We ran r2SCAN with semicore states on an O atom (bonded to 1 In and 2 Ga at 1.83 to 2.16 Å) in amorphous In-Ga oxide (In:Ga = 2:1) (defect-free, quenched sample 2) (remark: such values missed their lab check; a learned potential made the glass) and found that its quadrupole coupling C_Q of ¹⁷O is 3.31 MHz.

When the CH3* adlayer on Mo–Si-terminated tetragonal MoSi2(110) (1.25 nm² surface supercell) is calculated with RPBE//rev-vdW-DF2 (remark: not checked against measurements), the mean adsorption energy per adsorbate (negative if bound) (0.8 per nm²) is -1.48 eV, the mean adsorption energy per adsorbate (negative if bound) (5.6 per nm²) is -1.48 eV and the mean adsorption energy per adsorbate (negative if bound) (7.2 per nm²) is -1.39 eV.

When gaseous GeMe3Et (name: ethyltrimethylgermane) is calculated with ωB97M-V//ωB97X-D3(BJ), the change in the cation's energy on relaxing from the neutral's geometry is -1.05 eV.

When SiMeCl3 adsorbed on α-cristobalite SiO2(101) with 4.9 single silanols per nm² (coverage 0.61 per nm², intact) is calculated with RPBE-D3//r2SCAN+rVV10 (remark: the same calculation in r2SCAN+rVV10 missed its lab check), the adsorption energy (negative if bound) is -0.44 eV.

We ran r2SCAN-D4//ωB97X-D3(BJ) on dissociative electron attachment to gas-phase TaCl4(OH) producing TaCl4⁻ and OH (remark: not checked against measurements; a ground state's spin is unsure) and found that its thermochemical threshold energy at 0 K is 2.71 eV.

We ran r2SCAN-D4/SMD//B3LYP-D4 on the aqueous reaction Si(OH)3(OCH3) + H2O → CH3OH + Si(OH)4 (undissociated molecules at 1 mol/L in pure water, no explicit solvent) (remark: checked against only a few measurements) and found that its Gibbs energy of reaction at 25 °C is -10.4 kJ/mol.

We ran r2SCAN ΔSCF on a P dopant on a N site complexed with an As dopant on a N site (PN–AsN) in wurtzite gallium nitride in #186 (charge +2, atom: P with 4 Ga at 2.26 to 2.48 Å and 1 As at 2.46 Å, part of the defect) (remark: such values missed their lab check, which had only other elements) and found that its initial-state part of the P 2p shift (relative to P on Ga's site at charge +2) is -3.32 eV.

When PF2 on the Si-terminated (111) surface of CoSi2 is calculated with rev-vdW-DF2 (remark: this method missed its lab check), the formation energy (against HF(g), PH3(g) and H2(g)) is -1.47 eV.

When an In atom (bonded to 6 O at 2.13 to 2.56 Å) in amorphous indium gallium zinc oxide with an atomic ratio of In:Ga:Zn = 3:1:2 (melt-quench model no. 3, without defects) is calculated with HSE06 on r2SCAN geometries (remark: such values missed their lab check, which had only other elements; a learned potential made the glass), the quadrupole coupling C_Q of ¹¹⁵In is 194 MHz.

When gaseous RuCpEt(CO)2 is calculated with PBE0-D3(BJ), the dipole moment is 3.17 D, the HOMO energy is -6.56 eV, the calculated HOMO-LUMO gap is 5.87 eV, the zero-point energy is 440.9 kJ/mol, the standard entropy at 298 K is 464 J/(mol K) and the harmonic wavenumber of the strongest infrared band is 2063 cm-1.

We ran HSE06 ΔSCF on r2SCAN geometries on Ge on Si's site next to Zn on Si's site in diamond cubic Si in Fd-3m (charge -2, atom: Si with 1 Zn at 2.33 Å and 3 Si at 2.34 Å, 2.3 Å from the defect) (remark: such values missed their lab check; one k-point can split like atoms by about 0.3 eV; the frozen core may make Si's shifts 10 to 20% too large) and found that its core-level Si 2p binding-energy shift (relative to the perfect crystal) is -1.32 eV.

We ran PBE0-D3(BJ) on gaseous Ga(NH2)2(NMe2) and found that its shortest Ga-N distance (centre to ligand) is 1.810 Å, its longest Ga-N distance (centre to ligand) is 1.818 Å, its intrinsic atomic orbital charge on the central Ga is 1.02 e and its Bader charge on the central Ga is 1.68 e.